Within DFT (r2SCAN), Fr2ZnCdAs2 (francium zinc cadmium arsenide) [P-6m2] (+0.5% equibiaxial strain in (0001)) is found to have an E_strained − E_unstrained of 0.518 meV/atom and an average of the two in-plane principal stresses (tension taken as positive) of 0.479 GPa.
HgZn3SSe3 [Cm] (+2.4% equibiaxial strain in (001)) was studied in PET-OMat-S (machine-learned potential), where its E_strained − E_unstrained equals 6.819 meV/atom and its average of the two in-plane principal stresses (tension taken as positive) equals 1.842 GPa.
Within DFT-PBEsol, stannite-type Cu2HgGeS4 (-1% equibiaxial strain in (110)) is found to have an E_strained − E_unstrained of 1.682 meV/atom and an average of the two in-plane principal stresses (tension taken as positive) of -1.394 GPa.
Within Tersoff (force field), Ge3Si [P21/m] (-2% equibiaxial strain in (001)) is found to have an E_strained − E_unstrained of 10.40 meV/atom and an average of the two in-plane principal stresses (tension taken as positive) of -3.878 GPa.
Within DFT-PBEsol, KBa2BiO5 (potassium barium bismuth oxide) [Immm] (-0.5% equibiaxial strain in (010)) is found to have an E_strained − E_unstrained of 0.498 meV/atom and an average of the two in-plane principal stresses (tension taken as positive) of -0.865 GPa.
La8P4Se2S [C2/m] (-2.4% axial strain along [010] at fixed cross-section) was studied in MACE-MPA-0 (machine-learned potential), where its E_strained − E_unstrained equals 7.961 meV/atom and its uniaxial stress σ (positive in tension) equals -3.815 GPa.
Within MACE-MPA-0 (machine-learned potential), intermetallic Ag8In3 [C2/m] ([100], [010] shear strain component = +3.6%) is found to have an E_strained − E_unstrained of 2.297 meV/atom and a shear stress of 1.071 GPa.
HfNbTaTiC4 [P-1] (-2.4% equibiaxial strain in (100)) was studied in PET-MAD-S 1.6 (machine-learned potential), where its E_strained − E_unstrained equals 20.12 meV/atom and its average of the two in-plane principal stresses (tension taken as positive) equals -12.48 GPa.
Within DFT-PBEsol, CuGaTi2O6 (copper gallium titanium oxide) [R3] (-3.6% equibiaxial strain in (10-10)) is found to have an E_strained − E_unstrained of 24.59 meV/atom and an average of the two in-plane principal stresses (tension taken as positive) of -10.81 GPa.
Within PET-OMat-S (machine-learned potential), intermetallic NbCr6Mo [P4/mmm] ([100], [001] shear strain component = +3.38%) is found to have an E_strained − E_unstrained of 3.603 meV/atom and a shear stress of 2.623 GPa.
intermetallic CoGaAl [P42/mmc] (uniaxial strain ε = +1% along [001]) was studied in MACE-MPA-0 (machine-learned potential), where its E_strained − E_unstrained equals 1.192 meV/atom and its uniaxial stress σ (positive in tension) equals 2.561 GPa.
Zr2WTi2C5 (zirconium tungsten titanium carbide) [R3m] (uniaxial strain ε = +1% along [0001]) was studied in PET-OMat-S (machine-learned potential), where its E_strained − E_unstrained equals 1.334 meV/atom and its uniaxial stress σ (positive in tension) equals 3.823 GPa.
Within DFT (LDA), alpha-tellurium dioxide [P41212] (+2% axial strain along [001] at fixed cross-section) is found to have an E_strained − E_unstrained of 2.005 meV/atom and a uniaxial stress σ (positive in tension) of 2.740 GPa.
AlMn [P4/mmm] (+2.4% biaxial strain in the (001) plane) was studied in PET-OMat-S (machine-learned potential) (remark: not the ground state; doubtful: it relaxed to a cell whose proportions differ from the given one's by over 8%), where its E_strained − E_unstrained equals 11.24 meV/atom and its average of the two in-plane principal stresses (tension taken as positive) equals 5.265 GPa.
Within rigid-ion Morse (force field), LiAlSiGeO6 [P2] (+1% equibiaxial strain in (010), other strain components zero) is found to have an E_strained − E_unstrained of 2.305 meV/atom and an average of the two in-plane principal stresses (tension taken as positive) of 2.601 GPa.
rhombohedral lanthanum aluminate [R-3c] ([1-100], [11-20] shear strain component = +3.6%) was studied in CHGNet 0.3.0 (machine-learned potential), where its E_strained − E_unstrained equals 3.576 meV/atom and its shear stress equals 3.111 GPa.